Cl1 N1 O1 (Pnma) was studied in HSE, where its computed least direct gap equals 3.23 eV.